First-principles data

compound & space group & case & theory & remark & result \\
\hline
a-Ga-Zn-O (cation ratio Ga:Zn = 2:1) & - & O vacancy holding one H (charge 0; as H on metal; the missing O was bonded to 2 Ga and 1 Zn; nearest metals Ga at 1.8 Å, Zn at 2.0 Å, Ga at 2.4 Å, Ga at 2.6 Å and Zn at 3.2 Å) & HSE06 on r2SCAN geometries & not checked against measurements; a learned potential made the glass; it may ionize in a larger cell; this form is never the stable one in HSE06 & standard deviation of the whole ESR pattern from In, Ga and H hyperfine splittings 99.6 mT; standard deviation of the whole ESR pattern from In, Ga and H hyperfine splittings (without the nucleus that adds most) 4.7 mT; participation ratio of the spin (as a share of a cell of about 170 atoms) 0.035 \\
amorphous In-Ga-Zn oxide (In:Ga:Zn = 1:2:1) & - & Ga atom (with a share of the trapped electrons; neighbours O at 1.88, 1.89 and 1.92 Å; nearest metal Zn at 2.35 Å; 3.81 Å from the defect) at interstitial H (charge -1; as a hydroxyl; nearest metals Ga at 2.2 Å, Zn at 2.4 Å, Zn at 2.5 Å, Ga at 2.5 Å and Zn at 2.6 Å) & r2SCAN ΔSCF & not checked against measurements; a learned potential made the glass; metals trap two of the electrons, and in HSE06 such forms are almost never as stable as charge +1; includes a lasting rearrangement of the glass; without the cell's charged background, about 0.2 eV higher per unit of positive charge & core-level Ga 2p binding-energy shift (relative to its element's mean in the defect-free film) -1.13 eV \\
OH-terminated m-HfO$_2$($\bar{1}$11) (terminal OH: 2.3 nm⁻², bridging OH: 2.3 nm⁻²) & - & C atom (in C5O5W; bonded to O and W; C-O 1.15 Å, C-W 1.97 Å) of the adsorbed product of the step W(CO)6 → W(CO)5* + CO, adsorbate coverage of 0.76 per nm² & r2SCAN on r2SCAN+rVV10 geometries & the product may have lower forms & Bader charge of C (ground state) 0.81 e; Bader charge of C (with the core hole, counting its charge) 0.23 e; adsorbate's gain of Bader electrons with the core hole (which overstates the charge transfer) 0.16 \\
N vacancy plus F close to the interface between SiO$_2$ and a polar face of GaN & - & 1.3 Å deep in GaN, interface 1, Ga-face (0001) GaN/SiO$_2$ & r2SCAN meta-GGA & one site in one model; the defect moves or rebonds away from this site; includes a wider rearrangement of the stack; its rebonding leaves an atom further out short of a bond; not checked against measurements & binding energy (positive if bound) relative to a free F atom (charge +2 before and after) 4.66 eV \\
(111) face of bare iridium & - & ordered monolayer of the alcohol C18H38O (R-OH → RO* + ½ H2, R = octadecyl), 4.49 molecules per square nanometre, with 2 in the computational cell & r2SCAN+rVV10 on rev-vdW-DF2 geometries & not checked against measurements; a thicker slab probably binds a little more strongly & reaction energy per molecule (from the uncoated surface and the gas, negative if favourable) -1.59 eV \\
the transition state of the gas-phase ligand exchange Nb(CH3)3Cl2 + SiH3N(CH3)2 → Nb(N(CH3)2)(CH3)2Cl2 + SiH3CH3 & - & singlet path & ωB97X-D3(BJ) & - & Nb-C distance (breaking bond) 2.43 Å; Nb-C Mayer bond order (breaking bond) 0.55; Si-N distance (breaking bond) 1.87 Å; Si-N Mayer bond order (breaking bond) 0.72; Nb-N distance (forming bond) 2.22 Å; Nb-N Mayer bond order (forming bond) 0.50 \\
wurtzite AlN & P63mc & Ti on Al's site next to Zn on Al's site, charge -1, spin 1/2, about Cs symmetry, nucleus: Al with 4 N at 1.86 to 1.89 Å, 3.01 Å from the atom with the most spin, mean of 2 alike & PBEsol on HSE06 geometries & the isotropic part lacks core polarization & isotropic ²⁷Al hyperfine coupling a 17.4 MHz; axial ²⁷Al hyperfine coupling b (A∥ = a + 2b) 0.64 MHz \\
transition state of the gas-phase protolysis MoO2(acac)2 + H2O2 → MoO2(acac)(OOH) + Hacac & - & singlet path; Hacac: acetylacetone (enol), acac: acetylacetonate & ωB97X-D3(BJ) & - & Mo-O distance (breaking bond) 2.09 Å; Mo-O Mayer bond order (breaking bond) 0.45; H-O distance (breaking bond) 1.16 Å; H-O Mayer bond order (breaking bond) 0.57; Mo-O distance (forming bond) 2.07 Å; Mo-O Mayer bond order (forming bond) 0.61 \\